DFT results

r2SCAN predicts that TaNO (C2/m) (biaxial ε_∥ = -0.8%, (001) plane) has a mean electron mass of 1.11 m_e.
PBEsol predicts that Tl2Ga2SeTe3 (Fmm2) (under uniaxial strain of +1.5% in the [100] direction, other dimensions fixed) (remark: doubtful: the gap is so narrow that the bands may be inverted) has a hole mass (harmonic mean over directions) of 0.351 m_e.